Calculated properties

According to HSE06 on r2SCAN+rVV10 geometries, a free-standing HfO2 slab (parent phase: antipolar orthorhombic Pbca, orientation: (100), cation layers: 6) (indexed with a = 10.0 Å, b = 5.2 Å, c = 5.0 Å, coverage of 2 HCl per 26 Å² on each surface) (remark: not checked against measurements) has a surface energy (mean of both faces, relative to the crystal and free HCl at 0 K) of -0.10 J/m², an energy relative to the bulk monoclinic (P21/c) phase and free HCl at 0 K of 29.1 meV per cation, an energy of the crystal that it was cut from relative to the bulk monoclinic (P21/c) phase of 57.8 meV per cation and an energy change from the bare film (per HCl taken up, negative if favorable) of -1.687 eV.
According to scalar-relativistic MP2, a single gas-phase pair of neutral As and Te atoms (lowest state found, E(AB) − E(A) − E(B)) (remark: not checked against measurements) has an interaction energy (0.8 Å apart) of 512.3 eV, an interaction energy (0.9 Å apart) of 312.8 eV, an interaction energy (1 Å apart) of 195.4 eV, an interaction energy (1.1 Å apart) of 125.6 eV, an interaction energy (1.2 Å apart) of 82.31 eV and an interaction energy (1.3 Å apart) of 54.26 eV.
According to r2SCAN+rVV10//rev-vdW-DF2, the reaction BI3* → BI2* + I* on Cu(111) (remark: not checked against measurements) has a reaction energy (each species adsorbed separately) of -0.48 eV.
According to HSE06, Zn_i in rock-salt MgO (in the lowest-lying minimum on its diffusion path) (remark: not checked against measurements) has an isotropic principal value of the elastic dipole (positive if it expands the crystal) (charge +2, Fermi level at the valence band top) of 24.9 eV.
According to DD-r2SCAN, Co_C in diamond (C) (energetically preferred configuration in each charge state) has a relaxation volume (charge -1, Fermi level at the valence band top) of 8.7 Å³, a relaxation volume (charge -1, Fermi level at the conduction band bottom) of 7.8 Å³, a slope of the formation energy with tensile biaxial strain in the (001) plane (charge -1, Fermi level at the valence band top) of -454 meV/%, a slope of the formation energy with tensile strain under uniaxial stress along [110] (charge -1, Fermi level at the valence band top, minimum over orientations) of -271 meV/% and a slope of the formation energy with tensile strain under uniaxial stress along [110] (charge -1, Fermi level at the valence band top, maximum over orientations) of -178 meV/%.
At the LAK on r2SCAN geometries level, an In atom (with a share of the trapped electrons; neighbours O at 2.08, 2.09, 2.14 and 2.14 Å; H at 1.98 Å; nearest metal Zn at 3.11 Å; 1.98 Å from the defect) at an O vacancy holding one H (charge -1; as H on metal; the missing O was bonded to 3 In and 1 Zn; nearest metals In at 1.7 Å, In at 2.1 Å, In at 2.5 Å, In at 2.7 Å and Zn at 3.7 Å) in amorphous indium gallium zinc oxide with an atomic ratio of In:Ga:Zn = 3:1:2 (remark: such values missed their lab check, which had only other elements; a learned potential made the glass; it may ionize in a larger cell; metals trap two of the electrons, and in HSE06 such forms are almost never as stable as charge +1) shows a quadrupole coupling C_Q of ¹¹⁵In of -134 MHz and a field-gradient asymmetry η of 0.51.
At the HSE06-D3(BJ) on r2SCAN+rVV10 geometries level, a parallel bilayer of InSe midway between AbbA BccB and AbbA CaaC stacking (at +2% biaxial strain, sites lettered from the bottom, anions in capitals) (remark: not checked against measurements; sensitive to the layer spacing, which this method didn't relax) shows an energy relative to AbbA BccB stacking of 32.76 meV per unit cell.
At the PBEsol + Boltzmann transport with a constant mean free path level, Ir3Ge7 (space group Im-3m) (r2SCAN structure) (remark: not checked against measurements) shows a transverse orbital magnetoresistance Δρ/ρ (averaged over three axes, with field times mean free path at 100 T nm) of 5.1 %, a transverse orbital magnetoresistance Δρ/ρ (averaged over three axes, with field times mean free path at 1000 T nm) of 170 %, a longitudinal orbital magnetoresistance Δρ/ρ (averaged over three axes, with field times mean free path at 100 T nm) of 1.8 % and a longitudinal orbital magnetoresistance Δρ/ρ (averaged over three axes, with field times mean free path at 1000 T nm) of 8.2 %.
At the r2SCAN level, an O atom (bonded to 2 In, 1 Ga and 1 Zn; 2.27 Å from the defect) at an O vacancy (charge +2; the missing O was bonded to 2 In, 1 Ga and 1 Zn; nearest metals In at 2.0 Å, Zn at 2.1 Å, Ga at 2.3 Å, In at 2.8 Å and In at 2.8 Å) in a-InGaZnO4 (cooling rate 3 K/ps) (remark: such values missed their lab check; a learned potential made the glass; includes a lasting rearrangement of the glass) shows a quadrupole coupling C_Q of ¹⁷O of -2.88 MHz and a field-gradient asymmetry η of 0.44.
At the r2SCAN level, an O atom (bonded to 2 Ga and 2 Zn; 2.64 Å from the defect) at an O vacancy holding one H (charge +1; as H on metal; the missing O was bonded to 1 In and 2 Ga; nearest metals Ga at 2.1 Å, Ga at 2.4 Å, In at 2.7 Å, Zn at 3.2 Å and Zn at 3.2 Å) in amorphous indium gallium zinc oxide with an atomic ratio of In:Ga:Zn = 2:1:2 (remark: such values missed their lab check; a learned potential made the glass) shows a quadrupole coupling C_Q of ¹⁷O of 2.77 MHz and a field-gradient asymmetry η of 0.13.
At the ωB97M-V//ωB97X-D3(BJ) level, gaseous Cu(PMe3) (name: (trimethylphosphine)copper) (remark: not checked against measurements) shows a vertical ionization energy of 5.10 eV, an adiabatic ionization energy of 5.02 eV, an adiabatic electron affinity (the anion is in loosely held pieces) of 0.57 eV and an anion vertical detachment energy (the anion is in loosely held pieces) of 1.31 eV.
At the PBEsol level, Ce-doped polar orthorhombic HfO2 (Pca2₁) with Ce on 6.25% of cation sites (biaxially strained (-2%) (111) film, one Hf30Ce2O64 special quasi-random supercell, monodomain state, direction 1 the long axis and direction 3 the polar axis, with P measured from fluorite) (remark: not checked against measurements) shows an elastic constant C44 of 90 GPa, an elastic constant C55 of 94 GPa and an elastic constant C66 of 133 GPa.
At the transition-state theory on ωB97M-V//r2SCAN+rVV10 level, 1,3-diisopropylimidazol-2-ylidene adsorbed on amorphous SiO2 surface with an OH density of 4.1 nm⁻² (surface cell area 1.45 nm², p = 10 Pa) (remark: not checked against measurements; one patch of a glass that a learned potential made; the slab has a lower form) shows a log10 of the equilibrium fractional coverage by the intact molecule, ignoring reactions (250 °C) of -0.1.
At the ωB97M-V//ωB97X-D3(BJ) level, loss of F⁺ from gas-phase CHFClBr⁺ leaving neutral CHClBr (remark: not checked against measurements) shows a dissociation energy at 0 K of 11.39 eV.
According to r2SCAN with HSE06 band edges + a polaron self-interaction correction, In_Ta in B-Ta2O5 (remark: such peaks were too low in GaN) has an emission peak if radiative (electron capture at charge -1) of 2.05 eV.
According to rev-vdW-DF2, the reaction cyclo[C(CHC)CHCHCHCH]* → CHCHCHC(CH)CHC* on Ru(0001) precovered with 3.9 O per nm² (in-plane cell area 1.02 nm²) has a C-C distance in the transition state (breaking bond) of 2.01 Å, a magnitude of the transition state's imaginary frequency (rigid slab) of 402 cm-1, a net Bader charge on the adsorbate in the transition state of -0.95 e and a zero-point correction to the forward barrier of -0.08 eV.
At the HSE06+rVV10 on r2SCAN+rVV10 geometries level, Cu adatom on a free-standing 1H-MoS2 monolayer with a nearest-neighbour S divacancy in the top layer (remark: the same calculation in r2SCAN+rVV10 missed its lab check) shows a binding energy (at its deepest site, against the free atom, positive if bound) of 3.08 eV, an energy relative to the free atom (at the transition state for passing through) of 0.87 eV, an energy relative to an adatom on the pristine sheet (at its deepest site) of -1.71 eV and an energy relative to an adatom on the pristine sheet (at the transition state for passing through) of 2.24 eV.
According to ωB97M-V//ωB97X-D3(BJ), gaseous Ga(OH) (name: hydroxogallium) has a Ga 4s share of the orbital emptied by vertical ionization of 49 %, a O 2p share of the orbital emptied by vertical ionization of 35 %, a Ga 4p share of the orbital emptied by vertical ionization of 11 % and a root-mean-square radius of the orbital emptied by vertical ionization of 1.7 Å.
At the LDA level, polar orthorhombic Hf0.5Zr0.5O2 whose cation sites are 3.12% Gd and 3.12% Ga, with 1.56% of the O sites vacant to compensate (fully relaxed at zero stress, one Hf15Zr15GdGaO63 special quasirandom structure, uniform switching path that exchanges the polar and spacer layers) (remark: not checked against measurements) shows a switching barrier of 38.8 meV per formula unit, an energy of the reversed state relative to the start, with the dopants left in place of 14.6 meV per formula unit and a spontaneous polarization (half the charge switched along c) of 50.6 μC/cm².
According to BEEF-vdW on rescaled rev-vdW-DF2 geometries, substitutional C at a lattice site 2.0 Å below the ferromagnetic Ni(111) surface (C does not stay on-site when relaxed) (remark: the same calculation in rev-vdW-DF2 missed its lab check on pure metals) has a substitution energy (C taken from gaseous CH4 minus 2 H2, Ni returned to ferromagnetic solid Ni) of 2.95 eV and a segregation energy (from the like site 4.0 Å deep, negative if this site is favored) of -0.36 eV.
At the PBEsol level, As-doped wurtzite GaN (8.33% anion substitution) (fully relaxed Ga48N44As4 supercell) (remark: not checked against measurements) shows a static permittivity perpendicular to c (at fixed strain) of 11.19 and a static permittivity along c (at fixed strain) of 13.05.
According to PBEsol, Ag on W's site in W (space group Im-3m) (remark: this method missed its lab check) has a change in formation energy at a hydrostatic volume change of -1.5% of 24 meV, a change in formation energy at a hydrostatic volume change of +1.5% of -29 meV, a change in formation energy at -2% biaxial strain in the (110) plane of 18 meV, a change in formation energy at +2% biaxial strain in the (110) plane of -66 meV, a change in formation energy at -1% strain under uniaxial stress along [100] of -3 meV and a change in formation energy at +1% strain under uniaxial stress along [100] of -18 meV.
At the r2SCAN+rVV10 level, Pca2₁ HfO2 with 9.38% Mn on cation sites, compensated by vacancies on 4.69% of O sites (zero external stress, one Hf29Mn3O61 SQS supercell, one domain, index 1 for the long axis and 3 for the polar axis, pointing along P relative to fluorite) (remark: not checked against measurements; the polar phase is strongly distorted) shows an elastic constant C11 of 320 GPa, an elastic constant C22 of 391 GPa, an elastic constant C33 of 405 GPa, an elastic constant C23 of 127 GPa, an elastic constant C13 of 98 GPa and an elastic constant C12 of 120 GPa.
At the r2SCAN+rVV10 level, trifluoroacetylacetone (enol) adsorbed on β-Si3N4(0001) with 6.0 NH2 and 6.0 NH per nm² (coverage 0.67 × 10¹⁴ cm⁻², molecular state) (remark: at best metastable, as a reacted form is lower in r2SCAN+rVV10) shows a shortest hydrogen bond (N-H···O, from the surface's H to the acceptor) of 2.27 Å.